rutile GeO2 (P42/mnm, No. 136), Ga-Si pair (Ga(Ge)–Si(Ge)), charge 0, spin 1/2, about Cs symmetry, nucleus: Ge with 6 O at 1.87 to 1.92 Å, 4.27 Å from the atom with the most spin, mean of 2 alike by r2SCAN on HSE06 geometries (remark: the isotropic part lacks core polarization) → isotropic ⁷³Ge hyperfine coupling a 2.50 MHz, axial ⁷³Ge hyperfine coupling b (A∥ = a + 2b) -0.02 MHz